According to r2SCAN+rVV10, Cd2Te3I2Br2 [P-3m1] has a net spin moment of 0.00 μ_B/atom. According to HSE06, GaTaN2 [R3m] has a calculated energy band gap of 0.66 eV. According to r2SCAN, BaCa8Pd [P-31m] has a density of 2.26 g/cm^3, a formation energy with respect to competing phases of 19 meV per atom, a crystal binding energy relative to isolated atoms of 2.43 eV atom⁻¹ and an electronic density of states at the Fermi level N(E_F) of 0.84 per eV per atom. According to r2SCAN+rVV10, ZnIn2TeS3 [P2/m] has an enthalpy of formation of -0.71 eV atom⁻¹. At the r2SCAN level, NiPtO3 [R3c] shows a net spin moment of 0.00 μ_B/atom. At the phonons at Γ and the response to a field (r2SCAN) level, CuAuWTe4 [Ama2] shows a relative permittivity ε_r (static, AMSET input) of 10.4 and an effective polar phonon energy of 13 meV. At the HSE06, with r2SCAN's spin-orbit correction level, CsGa5Sb6 [Pnn2] (wavelength: 670, thickness: 2000, diameter: 20, bias: 3, gap: HSE06, bands: semilocal) shows a calculated photodiode band gap of 1.02 eV. According to r2SCAN, Al2TeO6 [Pbcn] has a net spin moment of 0.00 μ_B/atom. At the r2SCAN+rVV10 level, LaBe2B3O8 [Cc] shows a calculated minimum direct band gap of 5.15 eV. According to r2SCAN+rVV10, Ga3AsSe2 [P3m1] has an enthalpy of formation of -0.56 eV atom⁻¹. At the HSE06 level, Zn(OH)2·H2O [P31c] shows a calculated energy band gap of 5.08 eV. At the Boltzmann equation in the hybrid HSE06 level, Sn2GeRuS4 [Cmc2_1] (temperature: 300) shows a HSE06 lattice thermal conductivity κ_lat at room temperature, averaged over x, y and z of 4.3 W/(m K), a HSE06 Boltzmann-transport lattice thermal conductivity κ_l along the poorest-conducting direction at room temperature of 3.75 W/(m K), a lattice thermal conductivity anisotropy ratio κ_max/κ_min at room temperature (BTE, HSE06) of 1.24, a mean frequency-normalised phonon linewidth at room temperature from HSE06 Boltzmann transport of 1.50 % and a wave-like tunneling fraction of κ_L at room temperature from the Boltzmann transport equation with HSE06 of 3.00 %.